First-principles data

Q: What does r2SCAN+rVV10 give for Ba4 Hf3 O10 (I4/mmm)?
A: The shear modulus is 83 GPa and the Young's modulus is 211 GPa.

Q: What does r2SCAN+U give for Cr1 O4 V1 (C2/m)?
A: The shear modulus is 59 GPa and the Young's modulus is 158 GPa.

Q: What does PBEsol give for N4 Ti3 Zr1 (Cmmm)?
A: The shear modulus is 183 GPa and the Young's modulus is 453 GPa.

Q: What does r2SCAN give for Ca1 Zn11 (I4₁/amd)?
A: The shear modulus is 55 GPa and the Young's modulus is 135 GPa.

Q: What does r2SCAN give for C5 Nb2 Ta4 (C2/m)?
A: The shear modulus is 179 GPa and the Young's modulus is 440 GPa.

Task: estimate the r2SCAN result for Hf2 Li1 N3 (Cmcm).
Answer: shear modulus 63 GPa and Young's modulus 163 GPa

Q: What does r2SCAN give for Ru1 Ta2 W1 (Fm3̄m)?
A: The shear modulus is 130 GPa and the Young's modulus is 335 GPa.

Task: estimate the r2SCAN+U result for Y2MoO6 (C2/c).
Answer: shear modulus 57 GPa and Young's modulus 149 GPa

Q: What does r2SCAN give for La4 Ru3 (C2/m)?
A: The shear modulus is 12 GPa and the Young's modulus is 35 GPa.

Task: estimate the r2SCAN result for Al3 Hf3 N1 (Fd3̄m).
Answer: shear modulus 100 GPa and Young's modulus 246 GPa

Task: estimate the r2SCAN result for C1 In6 V10 (P3̄1m).
Answer: shear modulus 49 GPa and Young's modulus 118 GPa

Task: estimate the r2SCAN result for Au2 Cu1 La2 (Immm).
Answer: shear modulus 15 GPa and Young's modulus 43 GPa